LAK on r²SCAN geometries run on non-crystalline InGaZnO4, O atom (bonded to 3 Ga and 1 Zn; 3.90 Å from the defect) at interstitial H (charge -1; as H on metal; nearest metals Zn at 1.7 Å, In at 2.1 Å, Zn at 2.9 Å, Ga at 3.0 Å and In at 3.2 Å) (remark: such values missed their lab check; a learned potential made the glass; usually not the lowest form at this charge; includes a lasting rearrangement of the glass) finished: ¹⁷O quadrupole coupling constant (C_Q) = -1.99 MHz